{"formula": "(100) ZrNiGe surface", "sg": "P4/nmm, no. 129", "case": "13.3 Å film", "xc": "rev-vdW-DF2", "D(E) averaged from about 0.2 eV below to about 0.2 eV above EF [states/eV per atom]": 0.761}